{"compound": "intermetallic Cr₃Pd", "space_group": "No. 223", "system": "same cell size and shape as V₃Pd", "method": "PBEsol", "remark": "doubtful", "density of states within about 0.2 eV of the Fermi level [states/eV per atom]": 1.659}
{"compound": "SrCaFe2O4", "space_group": "I4/mmm", "method": "r2SCAN", "density of states within about 0.2 eV of the Fermi level [states/eV per atom]": 0.291, "spin polarisation near the Fermi level [%]": -67.04, "largest spin moment on one atom [μB]": 3.418}
{"compound": "intermetallic InGa₂", "space_group": "No. 139", "method": "LDA", "density of states within about 0.2 eV of the Fermi level [states/eV per atom]": 0.402, "mean Fermi velocity [10⁵ m/s]": 13.59}
{"compound": "HfTaSnSe6", "space_group": "P3m1", "method": "r2SCAN+D3(BJ)", "density of states within about 0.2 eV of the Fermi level [states/eV per atom]": 0.276}